DFT results

compound, symmetry, system, theory, calculated VBM–CBM gap [eV]
orthorhombic K₄Cl₃Br, "Pmmm, orthorhombic", -2.4% (010) biaxial strain, HSE06@PBE, 6.03
orthorhombic MgCd₂STe₂, "Imm2, orthorhombic", +3% (100) biaxial strain, LDA, 0.32